| Compound | Symmetry | Case | Method | Result |
|---|---|---|---|---|
| Au2Mg | I4/mmm | - | r²SCAN | volume 17.6 Å³ per atom |
| Al5Bi3O12 | Ia-3d | - | r²SCAN | volume 11.5 Å³ per atom |
| Al3Zr4 | P6/mmm | (10-13)-oriented surface | r²SCAN | surface energy 1.96 J/m² |
| LiAlCl4 | P-42c | - | r²SCAN | density 1.84 g/cm³; energy above competing phases -29 meV/atom; cohesive energy 3.63 eV/atom |